Y2GeO4(CO3) (P-1), temp. 300 K / r2SCAN / size of cubic forces relative to harmonic forces in per cent for classical thermal motion: 13 / % of heat-carrying phonon scattering from 4ph processes: 9 / coherence contribution to lattice thermal conductivity in percent: 12
In2Ta3Cl9 (C2/m) / r2SCAN+rVV10 and r2SCAN / average ħω_LO: 16 meV
SrZrGeO5 (C2/c) / r2SCAN / rms displacement of Sr along the a axis at 298 K: 0.120 Å / Sr rms displacement from equilibrium along b, ⟨u_b²⟩^(1/2), at 298 K: 0.071 Å / square root of the c-axis mean-square displacement (MSD) of Sr at 298 K: 0.180 Å / rms displacement of Zr along the a axis at 298 K: 0.070 Å / Zr rms displacement from equilibrium along b, ⟨u_b²⟩^(1/2), at 298 K: 0.072 Å / square root of the c-axis mean-square displacement (MSD) of Zr at 298 K: 0.065 Å
Li4SeO5 (C2/c), conduction electrons / r2SCAN + SOC / peak τ-scaled power factor σS²/τ at room temperature: 3.5 ×10¹⁰ W/(m K² s) / peak τ-scaled power factor σS²/τ at 600 K: 9.5 ×10¹⁰ W/(m K² s) / peak τ-scaled power factor σS²/τ at 900 K: 16 ×10¹⁰ W/(m K² s)